Simulation summary

monoclinic HfO4Zr in P21, (010) biaxial strain, ε = +1.5%; GGA-PBEsol; longest distance from Zr to its first shell of neighbours: 2.279 Å; strain normal to the (010) plane: -0.929 %
polar orthorhombic O2Zr, (100) biaxial strain, ε = -1.2%; GGA-PBE; longest distance from Zr to its first shell of neighbours: 2.284 Å; strain normal to the (100) plane: 0.809 %